Computed values

According to r²SCAN, ordered Sn0.1Si0.4Ge0.5 [Cm] (uniaxial strain ∥ [001]: -3%, transverse dimensions constant) has a mean distance to the nearest neighbour of 2.382 Å, a shortest distance from Si to its first shell of neighbours of 2.345 Å and a longest distance from Si to its first shell of neighbours of 2.409 Å.